DFT results

A surface Co atom (bonded to 7 Si, and to Cl and Mo of the adsorbate; 0.4 Å below the adsorbate-free surface's top heavy atom) beside reacted MoCl5 (split into Cl3Mo (on Co and Si), Cl (on Co and Si) and Cl (on Si)) on pristine CoSi₂(111) terminated by a complete Si–Co–Si triple layer (adsorbate coverage of 0.91 per nm²) was studied in PBEsol ΔSCF on r2SCAN+rVV10 geometries (remark: its lab check passed, but had no case like this; its calibration, in a metal, may not carry over; other products may be lower), where its Fermi-referenced Co 2p3/2 XPS binding energy calibrated to a single measured peak equals 778.45 eV.